Computed values

When a neutral Te vacancy (site 1 of 2) in Sc4GaTe2Se (space group P2/m) (32-atom cell, from the pure elements) is calculated with r2SCAN+SOC (remark: doubtful: it includes the strain energy of another functional's geometry), the formation energy is 3.79 eV.
When a neutral Pt vacancy (VPt) (next to 10 Pt and 2 Sb) in tetragonal Pt₈Sb (space group I4/mmm, no. 139) (Sb-rich limit, 27-atom supercell) is calculated with PET-OMat-S (machine-learned potential), the formation energy is 0.19 eV.
We ran HSE06 on a neutral Ga vacancy in Ti3Ga (space group Pm-3n) (32-atom cell, Ga-rich) (remark: doubtful: it includes the strain energy of another functional's geometry) and found that its formation energy is 4.14 eV.
When a neutral native H interstitial (Hᵢ) in cubic dicalcium nitride hydride (Ca₂NH) (space group Fd3̄m, no. 227) (32-atom cell, chemical potentials of the pure elements) is calculated with r²SCAN, the formation energy is 0.70 eV.
We ran r²SCAN on a neutral Mg vacancy (VMg) (next to 10 Mg and 2 Nb) in hexagonal CuNbMg₁₄ (space group P6̄m2, no. 187) (48-atom cell, chemical potentials of the pure elements) and found that its formation energy is 1.65 eV.
We ran rVV10 on a neutral S vacancy (VS) (site 4 of 7) in monoclinic Re₂Mo₃S₇Te₃ (space group Cm, no. 8) (30-atom cell, chemical potentials of the pure elements) and found that its formation energy is 2.16 eV.
When a neutral S vacancy (VS) (site 1 of 3) in hexagonal W₃NbS₆Se₂ (space group P6̄m2, no. 187) (36-atom cell, chemical potentials of the pure elements) is calculated with HSE06 (remark: doubtful: it includes the strain energy of another functional's geometry), the formation energy is 3.55 eV.
When neutral Te on the Se site (TeSe) (site 4 of 6) in monoclinic TiZrSe₃Te (space group Pm, no. 6) (24-atom cell, chemical potentials of the pure elements) is calculated with TM (remark: doubtful: it includes the strain energy of another functional's geometry), the formation energy is 0.69 eV.
We ran PBEsol on a neutral O vacancy (VO) (next to 1 In, 1 Mo and 1 Sb) in orthorhombic In₂MoSbO₈ (space group Cmmm, no. 65) (24-atom cell, chemical potentials of the pure elements) (remark: not the ground state) and found that its formation energy is 3.29 eV.
When a neutral Sc interstitial in Sc6C2PSe3 (space group P-1) (36-atom cell, from the pure elements) is calculated with SevenNet-l3i5 (machine-learned potential), the formation energy is 2.89 eV.
When neutral Zr on the La site (ZrLa) in tetragonal Pd₉ZrLa₂ (space group P4/mmm, no. 123) (24-atom cell, chemical potentials of the pure elements) is calculated with PET-MAD-S 1.6 (machine-learned potential), the formation energy is 0.30 eV.
When a neutral Ru vacancy (VRu) (site 4 of 4) in tetragonal Al₅Ru₈Ti₃ (space group I4mm, no. 107) (32-atom cell, chemical potentials of the pure elements) is calculated with r2SCAN+rVV10 (remark: doubtful: it includes the strain energy of another functional's geometry), the formation energy is 2.16 eV.
When neutral Bi on the Mo site (BiMo) (5-fold site) in triclinic Mo₂BiCuO₈ (space group P1, no. 1) (36-atom cell, chemical potentials of the pure elements) is calculated with r²SCAN (remark: doubtful), the formation energy is 4.11 eV.
We ran r²SCAN on a neutral Hf vacancy (14-fold site) in Hf6MnAs2 (space group P31m) (27-atom cell, from the pure elements) (remark: doubtful: it includes the strain energy of another functional's geometry) and found that its formation energy is 2.17 eV.
When a neutral As-on-Zn antisite in LaZnHfAs3 (space group P21/m) (24-atom cell, from the pure elements) is calculated with HSE06 (remark: doubtful: it includes the strain energy of another functional's geometry), the formation energy is 2.27 eV.
When a neutral Pt-on-Pd antisite in PtPdF5 (space group C2/c) (28-atom cell, from the pure elements) is calculated with AM05 (remark: doubtful: it includes the strain energy of another functional's geometry), the formation energy is 0.87 eV.